| compound | symmetry | case | functional | remark | result |
|---|---|---|---|---|---|
| 1T-HfS2 | P-3m1 | sheet, 4 layers | PBE0@PBE | - | valence band maximum below the vacuum level 7.25 eV |
| ordered Mg0.5Zn0.5O(11-20) surface | P3m1, trigonal | 9.8 Å film | PBEsol | - | electron affinity (EA) 3.67 eV |
| Cu1 Ga1 Se1 Te1(010) surface | Cc, monoclinic | 4.2 Å film | RPBE | - | electron affinity (EA) 3.39 eV |
| Ti2NbN3 | I4/mmm | (110) surface, 8.6 Å film | PBEsol | - | mean nearest-neighbour distance 2.065 angstrom; extent of the slab's atomic coordinates along the surface normal 6.872 angstrom; separation of the closest pair of atoms 1.991 angstrom |
| ordered In0.5Ga0.5AlO3 | Cm, monoclinic | - | HSE06@PBE | - | calculated E_g 4.15 eV |
| Co2 Cu1 Pt1 | Pmmm, orthorhombic | - | PBE | doubtful: it includes the strain energy of another functional's geometry | formation enthalpy 0.04 eV/atom |
| Al1 B1 N2 | - | two-dimensional crystal | PBE | - | calculated E_g 3.32 eV |
| BaSb2O6 (barium metaantimonate) | P-31m, trigonal | neutral H_{i}, 27-atom cell, from the pure elements | PBEsol | - | formation energy E_f 1.06 eV |